DFT results

MgCoRh<sub>2</sub> (Fm-3m) was studied in r2SCAN, where its shear modulus G equals 75 GPa and its Young's modulus of elasticity equals 196 GPa.
SrLaFeTaO6 (Pc) was studied in r²SCAN+U, where its shear modulus G equals 58 GPa and its Young's modulus of elasticity equals 155 GPa.
Within r2SCAN, Ni<sub>5</sub>Si (Cmmm) is found to have a shear modulus G of 99 GPa and a Young's modulus of elasticity of 259 GPa.
Ti<sub>3</sub>Mn<sub>3</sub>FePd<sub>9</sub> (P-3m1) was studied in r2SCAN, where its shear modulus G equals 64 GPa and its Young's modulus of elasticity equals 170 GPa.
Within r2SCAN, Y<sub>2</sub>BiSe (P6<sub>3</sub>/mmc) is found to have a shear modulus G of 41 GPa and a Young's modulus of elasticity of 103 GPa.
Within PBEsol, Mo<sub>2</sub>CrB<sub>2</sub> (P4/mbm) is found to have a shear modulus G of 200 GPa and a Young's modulus of elasticity of 498 GPa.
tungsten(VI) dioxydiiodide (C2/c) was studied in r²SCAN+D4, where its shear modulus G equals 23 GPa and its Young's modulus of elasticity equals 59 GPa.
Within r²SCAN+rVV10, NiTiB<sub>6</sub>N<sub>6</sub>F<sub>6</sub> (P312) is found to have a shear modulus G of 61 GPa and a Young's modulus of elasticity of 151 GPa.
Within r²SCAN+rVV10, CsH (Pm-3m) is found to have a shear modulus G of 12 GPa and a Young's modulus of elasticity of 29 GPa.
ZrTi3Mn4Fe4 (P-4m2) was studied in r2SCAN, where its shear modulus G equals 79 GPa and its Young's modulus of elasticity equals 194 GPa.
Within r²SCAN+U, Li<sub>2</sub>Ni<sub>3</sub>O<sub>5</sub> (C2/m) is found to have a shear modulus G of 87 GPa and a Young's modulus of elasticity of 219 GPa.
VMnFeGa (F-43m) was studied in r2SCAN, where its shear modulus G equals 39 GPa and its Young's modulus of elasticity equals 105 GPa.
Within PBEsol, LuFeCuGe2 (I-4m2) is found to have a shear modulus G of 55 GPa and a Young's modulus of elasticity of 143 GPa.
Sc<sub>2</sub>TiMnRh<sub>2</sub> (P-3m1) was studied in PBEsol, where its shear modulus G equals 72 GPa and its Young's modulus of elasticity equals 187 GPa.
Nb3Mn3ZnGeSi (P-6) was studied in r2SCAN, where its shear modulus G equals 90 GPa and its Young's modulus of elasticity equals 225 GPa.
Within r2SCAN, Co20Al3B6 (Fm-3m) is found to have a shear modulus G of 109 GPa and a Young's modulus of elasticity of 281 GPa.